First-principles data

Compound	Space group	Functional	Remark	Result	measured
Pb3Sn2HgS6	C2/m	LDA	doubtful: it includes the strain energy of another functional's geometry	formation energy -0.50 eV/atom	-
HfPd$_2$Al	P6$_3$/mmc	WC+SOC	-	computed bandgap energy 0.00 eV	HfPd2Al (L2_1, Fm-3m): band gap = 0 eV (a metal, no gap)
Ta4VCr5	P4/mmm	MACE-MPA-0 (machine-learned potential)	-	second-order elastic constant C$_{44}$ 57.61 GPa; VRH Poisson's ratio 0.339; aggregate compressional wave velocity V$_P$ 5.473 km s⁻¹; transverse sound velocity v$_t$ of the polycrystalline aggregate 2.701 km s⁻¹; Debye temperature (elastic) 369.5 K	-
MgSc$_2$O$_4$	Cmce	AM05	doubtful: it includes the strain energy of another functional's geometry	formation energy -3.18 eV/atom	-